Task: estimate the r2SCAN result for trigonal AuCu₃Sn₄ [P3̄m1].
Answer: mean density of states in a window of roughly ±0.4 eV centred on E_F 0.320 states/eV per atom

Q: What does PBEsol give for a Hf-on-Zr substitution (Hf_Zr) (8-fold site) in hexagonal Zr₅GaSn₃ [P6₃/mcm] (1/20 substitution)?
A: The mean density of states in a window of roughly ±0.4 eV centred on E_F is 0.621 states/eV per atom.

Q: What does r2SCAN give for a neutral Si-on-C antisite in Sc2Cr2CSi2 [C2/m] (28-atom cell)?
A: The mean density of states in a window of roughly ±0.4 eV centred on E_F is 0.407 states/eV per atom.

Task: estimate the HSE06 result for tetragonal LiTiPtAl [P4/nmm].
Answer: mean density of states in a window of roughly ±0.4 eV centred on E_F 0.348 states/eV per atom